Computed values

We ran PBEsol on HSE06 geometries on the Zn_In-Zn_In complex in c-diindium trioxide (charge -1, spin 1/2, on the In site with 6 O at a mean 2.18 Å and the In site with 6 O at a mean 2.19 Å, about C1 symmetry, nucleus: In with 6 O at 2.14 to 2.21 Å, 3.97 Å from the atom with the most spin) (remark: this charge is never the stable one) and found that its ¹¹⁵In nuclear quadrupole coupling constant is 158 MHz and its integrated spin magnetization in the atom's Voronoi volume is 0.001 electrons.
When the In_Sn-H_i complex in cassiterite (tin(IV) oxide) (charge +1, spin 1/2, about C1 symmetry, nucleus: In with 6 O at 2.06 to 2.31 Å, part of the defect, 2.3 Å from the atom with the most spin) is calculated with DD-PBE0 on HSE06 geometries, the ¹¹⁵In nuclear quadrupole coupling constant is 220 MHz and the integrated spin magnetization in the atom's Voronoi volume is -0.004 electrons.
When the In_Hf-H_i complex in m-hafnium(IV) oxide (charge +1, spin 1/2, about C1 symmetry, nucleus: In with 6 O at 2.07 to 2.33 Å, part of the defect, 2.51 Å from the atom with the most spin) is calculated with DFT-HSE06, the ¹¹⁵In nuclear quadrupole coupling constant is 143 MHz, the EFG asymmetry parameter η is 0.64, the integrated spin magnetization in the atom's Voronoi volume is 0.001 electrons, the net s-electron spin within the atom's projector augmented-wave sphere is -0.005 electrons, the p-orbital spin population in the atom's PAW sphere is -0.003 electrons and the d-orbital spin population in the atom's PAW sphere is 0.005 electrons.
When Fe on Ga's site next to In on Ga's site in wurtzite GaN in P63mc (charge 0, spin 5/2, about Cs symmetry, nucleus: In with 4 N at 2.10 to 2.11 Å, part of the defect, 3.21 Å from the atom with the most spin) is calculated with DFT-HSE06, the ¹¹⁵In nuclear quadrupole coupling constant is 26.1 MHz, the EFG asymmetry parameter η is 0.72, the integrated spin magnetization in the atom's Voronoi volume is 0.008 electrons, the net s-electron spin within the atom's projector augmented-wave sphere is 0.001 electrons, the p-orbital spin population in the atom's PAW sphere is 0.005 electrons and the d-orbital spin population in the atom's PAW sphere is 0.003 electrons.
When the Mg_Zn-W_In complex in indium gallium zinc oxide in P2/m (Ga and Zn ordered in rows, charge +2, spin 1/2, on the In site with 6 O at a mean 2.19 Å, about C1 symmetry, nucleus: In with 6 O at 2.13 to 2.31 Å, 3.33 Å from the atom with the most spin) is calculated with PBEsol on HSE06 geometries (remark: sensitive to the k-mesh), the ¹¹⁵In nuclear quadrupole coupling constant is 146 MHz and the integrated spin magnetization in the atom's Voronoi volume is 0.006 electrons.